| Formula | Symmetry | Case | Functional | Remark | Result |
|---|---|---|---|---|---|
| rhombohedral Ru2Ag | R32 | - | optB88-vdW | - | cell volume per atom 15.0 Å^3/atom |
| tetragonal NbTiPd2Cu2Al2 | P-4m2 | - | PET-MAD-S 1.6 (machine-learned potential) | - | lowest zone-center optical phonon frequency (negative if imaginary) 20.59 cm^-1 |
| trigonal GaAl3N3P | P3m1 | - | HISS+SOC | - | density of electronic states g(E) within roughly 0.2 eV on either side of the Fermi level 0.103 states/eV per atom |
| monoclinic Na4GaI2Cl3 | Cm | - | DFT (PBEsol) | doubtful | hole effective mass mh* harmonically averaged over directions 2.751 m0 |
| ScSnO2 | R-3m | - | hybrid DFT (HSE06) | - | calculated VBM–CBM gap 0.00 eV |
| rhombohedral KBa2O6At | R-3 | - | DFT (r2SCAN) | - | total (electronic + ionic) dielectric constant 13.2 |
| SrZn2InGa | I4mm | - | PET-MAD-S 1.6 (machine-learned potential) | without LO-TO splitting | top zone-centre optical mode 174 cm^-1 |
| tetragonal Fr2NaGaCl5F | I4mm | +5.4% shear strain between [110] and [001] | DFT (r2SCAN) | - | mean NN distance 2.509 Å |
| monoclinic Ba3SrHf2Se8 | C2 | - | hybrid DFT (HSE06) | - | calculated VBM–CBM gap 3.38 eV |
| orthorhombic Si2Se | Cmcm | at 2 GPa | r2SCAN+rVV10 | - | cell volume per atom 21.8 Å^3/atom |
| ZnRh2In | Fm-3m | on the lattice of LiRh2In | hybrid DFT (HSE06) | - | calculated VBM–CBM gap 0.00 eV |
| Li2AlO2F | P-3m1 | - | DFT (PBEsol) | - | calculated VBM–CBM gap 6.68 eV |
| tetragonal SrZn2InSi | I4mm | - | DFT (r2SCAN) | - | (ρλ)_c 53.15 10⁻¹⁶ Ω m² |
| cubic CuAlSn | F-43m | - | DFT (PBEsol) | - | lowest zone-center optical phonon frequency (negative if imaginary) 179.4 cm^-1; electron-phonon mass enhancement parameter λ 0.318; electron MFP at 300 K 15.87 nm |
| trigonal InGa5P3Bi3 | P3m1 | - | DFT (r2SCAN) | - | cell volume per atom 26.7 Å^3/atom |
| orthorhombic Al2ZrO5 | Cmcm | +1% biaxial strain in the (001) plane | rigid-ion Morse (force field) | - | cell volume per atom 11.3 Å^3/atom |
| monoclinic C4O6 | P2_1/c | - | r2SCAN+D3(BJ) | - | formation energy from the elements -0.77 eV/atom |
| ZrV2B6 | P6/mmm | - | rev-vdW-DF2 | - | density of electronic states g(E) within roughly 0.2 eV on either side of the Fermi level 0.403 states/eV per atom |
| monoclinic Ta2Se3 | P2_1/m | -3% biaxial strain in the (010) plane | WC | - | density of electronic states g(E) within roughly 0.2 eV on either side of the Fermi level 0.418 states/eV per atom |
| Ca2Cu4SeO3 | Cm | - | DFT (r2SCAN) | - | formation energy from the elements -1.24 eV/atom |
| PdNi2Al | P4/mmm | - | MACE-MPA-0 (machine-learned potential) | - | lowest zone-center optical phonon frequency (negative if imaginary) 137.0 cm^-1 |
| KTlS | P21/m | - | PBEsol+D3(BJ) | - | cell volume per atom 28.2 Å^3/atom |
| monoclinic Na2LaBiS4 | P2/m | - | hybrid DFT (HSE06) | - | calculated VBM–CBM gap 2.54 eV |
| rhombohedral NiSiO3 | R-3 | - | rigid-ion Morse (force field) | without LO-TO splitting | top zone-centre optical mode 925 cm^-1 |
| monoclinic K2HOCl | P2_1/m | +2% uniaxial strain along [001], other dimensions held | DFT (PBEsol) | - | lowest zone-center optical phonon frequency (negative if imaginary) 56.13 cm^-1; average high-frequency dielectric constant 2.410; n∞ (orientational average) 1.553 |
| orthorhombic Al3Ga2PAs4 | Imm2 | - | DFT (r2SCAN) | - | lowest zone-center optical phonon frequency (negative if imaginary) 71.05 cm^-1 |
| tetragonal SrRh4P3 | P4/mmm | - | PET-MAD-S 1.6 (machine-learned potential) | - | Voigt–Reuss–Hill shear modulus 48.77 GPa; E_Hill 127.6 GPa; c11 229.5 GPa; c12 103.7 GPa; c13 60.51 GPa; c33 138.8 GPa |
| hexagonal RbKNaSb | P6_3mc | - | hybrid DFT (HSE06) | without LO-TO splitting | top zone-centre optical mode 145 cm^-1 |
| monoclinic Y2MoWO8 | C2 | - | HSE03 | - | cell volume per atom 12.1 Å^3/atom |
| orthorhombic Pt3Mg | Cmmm | - | hybrid DFT (HSE06) | - | calculated VBM–CBM gap 0.00 eV |
| BaCuGe3 | I4mm | on the lattice of BaAuGe3 | HSE12 | - | calculated VBM–CBM gap 0.00 eV |
| orthorhombic LaGe5 | Immm | +0.75% biaxial strain in the (100) plane | PET-OMat-S (machine-learned potential) | - | lowest zone-center optical phonon frequency (negative if imaginary) 56.99 cm^-1 |